When the (0001) surface of Be4Al4C5 in P-3m1 is calculated with r2SCAN meta-GGA, the surface energy per unit area is 1.1 J m⁻².

When MnGa$_{3}$As$_{4}$ in No. 215 is calculated with r2SCAN meta-GGA, the volume per atom is 23 A^3/atom.